[DFT-PBE] C2 Ge1 Sn1, 2D slab (remark: doubtful: the cell and its end members may not have kept one structure): mixing enthalpy ΔH_mix with respect to GeC and SnC in the same 2D structure = 51.68 meV/atom